HSE run on tetragonal In2AsP (space group P-4m2), P_{In} defect finished: transition level above valence band (+2/+1) = 0.75 eV, transition level below conduction band (+2/+1) = 0.13 eV, transition level above valence band (+1/0) = 0.88 eV, transition level below conduction band (+1/0) = 0.00 eV